| Crystal | System | Theory | Remark | Γ-valley energy relative to the conduction band minimum in the undoped host [eV] | Doping-induced shift of the Γ valley relative to the conduction band edge [eV] | Energy of the electron valley a fraction 0.94 from Γ toward M, referenced to the CBM, undoped host [eV] | Variation with doping of E<sub>c</sub> − E<sub>CBM</sub> for the valley at 0.94 of the way from Γ to M [eV] |
|---|---|---|---|---|---|---|---|
| GaAlAs<sub>2</sub> (P-4m2) containing 1.4×10²¹ Mg atoms/cm³ in place of 12.5% of the Al atoms | long-range-ordered alloy, regularly spaced neutral dopants, constrained to the pristine r2SCAN cell, no SO coupling | LAK on r2SCAN geometries | not checked against measurements | 0.142 | -0.022 | 0.247 | 0.027 |